Simulation summary

CoCuTe2 (P-3m1) by r²SCAN => largest atomic moment 1.16 μB, magnetisation 0.00 T, size of the spin polarisation at Fermi level 0.00 %, lead of parallel spins over the best other order -17.6 meV per magnetic atom
V5Ge3 (P63/mcm) by r²SCAN => largest atomic moment 1.47 μB, magnetisation 0.17 T, size of the spin polarisation at Fermi level 20 %
SnTi3Cu4Na8O16 (P-1) by r2SCAN+U (remark: the magnetic order is undecided) => largest atomic moment 0.69 μB, magnetisation 0.13 T, lead of parallel spins over the best other order 0.0 meV per magnetic atom
Th2S3-type Ti2O3 (Pnma) by r2SCAN+U => largest atomic moment 0.58 μB, magnetisation 0.00 T, lead of parallel spins over the best other order -67 meV per magnetic atom
Ga3FeAs4 (P-4m2) by r²SCAN => largest atomic moment 3.34 μB, magnetisation 0.00 T, lead of parallel spins over the best other order -388 meV per magnetic atom
TaCl3 (tantalum(III) chloride) (P-62m) by r2SCAN+rVV10 => largest atomic moment 0.49 μB, magnetisation 0.00 T, lead of parallel spins over the best other order -9 meV per magnetic atom
FeRbCs2F6 (Fm-3m) by r2SCAN+U (remark: the magnetic order is undecided) => largest atomic moment 4.10 μB, magnetisation 0.00 T, lead of parallel spins over the best other order 0.0 meV per magnetic atom
PdLi4GeTe (R3m) by r²SCAN (remark: the magnetic order is undecided) => largest atomic moment 0.12 μB, magnetisation 0.04 T, size of the spin polarisation at Fermi level 12 %
WNbTi2O8 (P2/m) by r2SCAN+U => largest atomic moment 0.76 μB, magnetisation 0.00 T, lead of parallel spins over the best other order -102.7 meV per magnetic atom
Al5Mn3N8 (P3m1) by r²SCAN => largest atomic moment 3.17 μB, magnetisation 0.00 T, size of the spin polarisation at Fermi level 0.00 %, lead of parallel spins over the best other order -24 meV per magnetic atom
CoO2 (cobalt(IV) oxide) (Pa-3) by r²SCAN => largest atomic moment 0.34 μB, magnetisation 0.49 T, size of the spin polarisation at Fermi level 89 %, lead of parallel spins over the best other order 26 meV per magnetic atom
PaS (Fm-3m) by r²SCAN => largest atomic moment 0.49 μB, magnetisation 0.20 T, size of the spin polarisation at Fermi level 62 %, lead of parallel spins over the best other order 11 meV per magnetic atom